Calculated properties

According to HSE06@PBE, matlockite-type BaHCl has a calculated maximum bandgap in the neighbourhood of the Fermi energy of 4.310 eV and a calculated gap between the highest occupied and lowest unoccupied levels of 4.310 eV.
According to DFT (LDA), a sheet of TaInPI (P3m1) (3 layers) (remark: doubtful) has a workfunction of 3.51 eV.